We ran r2SCAN with HSE06 band edges on substitutional titanium on the zirconium site in HZO (P1̄, No. 2) (alloy with an ordered atomic arrangement) (remark: such peaks were too low in GaN; this method missed its lab check on levels) and found that its emission maximum assuming radiative hole capture by a center of charge -1 is 3.10 eV.
We ran r2SCAN with HSE06 band edges on substitutional tantalum on the zirconium site in polar orthorhombic zirconia (remark: such peaks were too low in GaN; this method missed its lab check on levels) and found that its emission maximum assuming radiative hole capture by a center of charge 0 is 3.89 eV.
When substitutional scandium on the silicon site in 4H-silicon carbide (P6₃mc, No. 186) (at the 2a Wyckoff position with 4 C nearest neighbours, average distance 1.88 Å) is calculated with r2SCAN with HSE06 band edges + a polaron self-interaction correction (remark: such peaks were too low in GaN; this method missed its lab check on levels), the emission peak energy for radiative electron capture in charge state 0 is 2.21 eV.
When substitutional molybdenum on the hafnium site in m-hafnium oxide is calculated with r2SCAN with HSE06 band edges (remark: such peaks were too low in GaN), the emission peak energy for radiative electron capture in charge state +1 is 2.06 eV.